Calculated properties

Compound  Space group  Theory  Closest Ni–Ni contact distance [Å]  Nearest-neighbour Sc–Ni distance [Å]  Nearest-neighbour Ca–Ni distance [Å]
CaScNi₁₀ intermetallic  Pmmm  r2SCAN  2.36  2.68  2.81